First-principles data

According to PET-MAD, on structures that it relaxed and DFT didn't, the (101̄1) Co₆LiGe₆ surface [P6/mmm] (remark: on (10−11), O next to Co and Li, H to Co) has a dissociation barrier of adsorbed H₂O (MLIP, on MLIP-relaxed structures) of 0.69 eV, a MLIP transition-state energy for H₂O dissociation on MLIP-relaxed structures of -0.08 eV and an E_ads(dissociated H₂O, adjacent fragments, MLIP//MLIP) of -1.13 eV.
According to PET-MAD, on structures that it relaxed and DFT didn't, the (021) SnTi₇O₁₆ surface [P2₁/m] (remark: on (021), O next to Sn, H to O and Sn) has a dissociation barrier of adsorbed H₂O (MLIP, on MLIP-relaxed structures) of 0.53 eV and a MLIP transition-state energy for H₂O dissociation on MLIP-relaxed structures of -0.41 eV.